- hydroxylated α-cristobalite SiO<sub>2</sub>(101) (single silanols, 4.9 OH/nm²), Si atom (in C3H9O3Si; bonded to 3 C, and to O of the surface) of the adsorbed product of the step O-SiMe3* + O3 → O-SiMe2(CH2-OOOH)* (earlier: SiMe3(NMe2) binds at O-H and loses NMe2 as HNMe2), at a coverage of 0.61/nm²: r2SCAN ΔSCF on r2SCAN+rVV10 geometries (remark: not checked against measurements; the product may have lower forms) Si 2p3/2 XPS chemical shift vs. Si bonded to N and 3 C in gas-phase DMATMS 0.86 eV, initial-state part of the Si 2p3/2 shift (relative to Si bonded to N and 3 C in gaseous SiMe3(NMe2)) 1.38 eV, final-state (screening) part of the Si 2p3/2 shift (relative to Si bonded to N and 3 C in gaseous SiMe3(NMe2)) -0.52 eV